First-principles data

[r2SCAN+rVV10] rhombohedral SbSiTe3 (R-3, No. 148): mass density = 5.46 g/cm^3, E_hull (compound itself excluded from the hull) = -25 meV per atom, cohesive energy = 3.16 eV/atom
[r2SCAN] LiPd2Be15 (P-6m2): mass density = 3.60 g/cm^3, E_hull (compound itself excluded from the hull) = 30 meV per atom, cohesive energy = 3.89 eV/atom, DOS(EF) = 0.14 per eV per atom
[PBEsol] hexagonal ScW2C3 (P6_3/mmc, No. 194): mass density = 11.73 g/cm^3, E_hull (compound itself excluded from the hull) = 112 meV per atom, DOS(EF) = 0.42 per eV per atom
[r2SCAN] tetragonal Fe2Pd (I4/mmm, No. 139): mass density = 9.15 g/cm^3, E_hull (compound itself excluded from the hull) = 37 meV per atom, cohesive energy = 4.52 eV/atom, DOS(EF) = 0.82 per eV per atom
[r2SCAN+rVV10] rhombohedral Li2BaSn2Te4 (R-3m, No. 166): mass density = 5.25 g/cm^3, E_hull (compound itself excluded from the hull) = 64 meV per atom, cohesive energy = 3.41 eV/atom
[r2SCAN] MgRh3Al2 (P4/mmm): mass density = 7.84 g/cm^3, E_hull (compound itself excluded from the hull) = 6 meV per atom, cohesive energy = 5.21 eV/atom, DOS(EF) = 0.20 per eV per atom
[SCAN] cubic Bi2Rh2O7 (Fd-3m, No. 227): mass density = 9.03 g/cm^3, DOS(EF) = 0.45 per eV per atom
[r2SCAN+U] CaMo2O4 (Fd-3m): mass density = 5.15 g/cm^3, E_hull (compound itself excluded from the hull) = 34 meV per atom
[r2SCANh] Tl4CdTe3 (I4/mcm): mass density = 8.66 g/cm^3
[r2SCAN] orthorhombic WSb2O6 (Cmce, No. 64), no spin: mass density = 6.76 g/cm^3, cohesive energy = 5.13 eV/atom; vs lab value: WSb2O6 (tungstibite, P21212): density = 6.9 g/cm³ (single crystal)
[r2SCAN+rVV10] monoclinic Si2(CN2)N2 (Cc, No. 9): mass density = 2.33 g/cm^3, E_hull (compound itself excluded from the hull) = 96 meV per atom, cohesive energy = 6.03 eV/atom
[r2SCAN] rhombohedral MnGe5Te6Se (R3m, No. 160): mass density = 5.90 g/cm^3, E_hull (compound itself excluded from the hull) = 49 meV per atom
[r2SCAN+rVV10] Y2TeI2 (R-3m): mass density = 5.44 g/cm^3, E_hull (compound itself excluded from the hull) = 13 meV per atom, cohesive energy = 4.31 eV/atom, DOS(EF) = 0.45 per eV per atom
[r2SCAN] TaO (Pm-3m): mass density = 13.17 g/cm^3, E_hull (compound itself excluded from the hull) = 23 meV per atom, cohesive energy = 7.56 eV/atom, DOS(EF) = 0.27 per eV per atom
[r2SCAN] tetragonal Re4Al3 (I4/mmm, No. 139): mass density = 13.82 g/cm^3, E_hull (compound itself excluded from the hull) = 229 meV per atom, cohesive energy = 5.96 eV/atom, DOS(EF) = 0.84 per eV per atom
[r2SCAN+rVV10] tetragonal PbBi4Sb4Se (I4, No. 79): mass density = 8.36 g/cm^3, E_hull (compound itself excluded from the hull) = 61 meV per atom, cohesive energy = 2.80 eV/atom, DOS(EF) = 0.02 per eV per atom
[r2SCAN+U] Ca2CuO3 (Immm): mass density = 4.27 g/cm^3, E_hull (compound itself excluded from the hull) = -4 meV per atom; vs lab value: density = 4.21 g/cm³ (single crystal, X-ray density)
[r2SCAN+rVV10] Re2AgB3 (P-3m1): mass density = 13.06 g/cm^3, E_hull (compound itself excluded from the hull) = 134 meV per atom, cohesive energy = 6.56 eV/atom, DOS(EF) = 0.44 per eV per atom
[r2SCAN] Mg2AlTi9N12 (P-3m1): mass density = 4.96 g/cm^3, E_hull (compound itself excluded from the hull) = 36 meV per atom, cohesive energy = 6.21 eV/atom, DOS(EF) = 0.30 per eV per atom
[r2SCAN] cubic Li3Pd4Be16Al (P-43m, No. 215): mass density = 4.46 g/cm^3, E_hull (compound itself excluded from the hull) = -12 meV per atom, cohesive energy = 3.90 eV/atom, DOS(EF) = 0.17 per eV per atom
[r2SCAN+rVV10] RbSbTe4 (P-1): mass density = 5.11 g/cm^3, E_hull (compound itself excluded from the hull) = 60 meV per atom, cohesive energy = 2.62 eV/atom
[rev-vdW-DF2] rhombohedral WSiP3 (R3m, No. 160): mass density = 5.64 g/cm^3, E_hull (compound itself excluded from the hull) = 15 meV per atom
[r2SCAN] orthorhombic Ac2O3 (Cmcm, No. 63): mass density = 9.04 g/cm^3, E_hull (compound itself excluded from the hull) = 17 meV per atom, cohesive energy = 6.69 eV/atom; vs lab value: Ac2O3 (hexagonal La2O3 type, P-3m1): density = 9.19 g/cm³ (X-ray diffraction)
[r2SCAN] K2Mo3ReO12 (Fmmm): mass density = 5.44 g/cm^3, E_hull (compound itself excluded from the hull) = 54 meV per atom, cohesive energy = 5.40 eV/atom, DOS(EF) = 0.19 per eV per atom
[r2SCAN] cubic Rh4Be3Al (Im-3m, No. 229): mass density = 8.55 g/cm^3, E_hull (compound itself excluded from the hull) = 27 meV per atom, cohesive energy = 5.35 eV/atom, DOS(EF) = 0.32 per eV per atom
[r2SCAN] Au3Si2 (R-3c): mass density = 11.65 g/cm^3, cohesive energy = 3.77 eV/atom, DOS(EF) = 0.432 per eV per atom
[r2SCAN] GeO2 (I-42d): mass density = 3.62 g/cm^3, E_hull (compound itself excluded from the hull) = 73 meV per atom, cohesive energy = 4.93 eV/atom; vs lab value: GeO2 (phase not stated): density = 4.228 g/cm³ (298 K), cohesive energy = 5.01 eV per atom (heats of formation)
[r2SCAN] trigonal CaMg2P2 (P-3m1, No. 164): mass density = 2.33 g/cm^3, E_hull (compound itself excluded from the hull) = -110 meV per atom, cohesive energy = 3.61 eV/atom
[r2SCAN+rVV10] trigonal Ge6W8Mo3As6Te6Se2S14 (P3, No. 143): mass density = 6.79 g/cm^3, E_hull (compound itself excluded from the hull) = 26 meV per atom, cohesive energy = 4.76 eV/atom
[r2SCAN] triclinic SmHfZr4GeNbO16 (P1, No. 1): mass density = 6.72 g/cm^3, E_hull (compound itself excluded from the hull) = 33 meV per atom
[PBEsol] monoclinic LiGaTi2O6 (C2/m, No. 12): mass density = 4.14 g/cm^3, E_hull (compound itself excluded from the hull) = 82 meV per atom
[r2SCAN] tetragonal ScHf2ZrOs4 (I4/mmm, No. 139): mass density = 15.31 g/cm^3, E_hull (compound itself excluded from the hull) = 1 meV per atom, cohesive energy = 7.55 eV/atom, DOS(EF) = 0.22 per eV per atom